Simulation summary

[r²SCAN+rVV10] tetragonal MoTi4(100) (I4/m), 10.7 Å film: WF = 3.84 eV
[PET-OMat-S (machine-learned potential)] orthorhombic Ni2Sr3BaH8 (Amm2): isotropic aggregate VS = 2.196 km/s, Debye temperature from elastic wave velocities = 292.1 K
[HSE06] Pd2SnSe3 (P-3), neutral He interstitial, 36-atom cell: density of states within about 0.4 eV of the Fermi energy = 0.423 states/eV per atom
[PBEsol] orthorhombic Pd2Mg(001) (Pnma), 12.2 Å film: WF = 4.14 eV
[r²SCAN+D3(BJ)] monoclinic Zn3Hg4Te7 (Cm), In_Hg center (site 4 of 4), 1 in 12 (remark: doubtful): substitution energy E_sub = 0.07 eV
[rev-vdW-DF2] ScGeSe (P4/nmm): density of states within about 0.2 eV of the Fermi energy = 0.393 states/eV per atom
[HSE06] tetragonal Co2YSi2(100) (I4/mmm), 5.7 Å film (remark: doubtful: it includes the strain energy of another functional's geometry): surface energy per unit area = 2.48 J/m²
[PBEsol] tetragonal Co8W(001) (I4/mmm), 3.5 Å film: calculated bandgap energy = 0.00 eV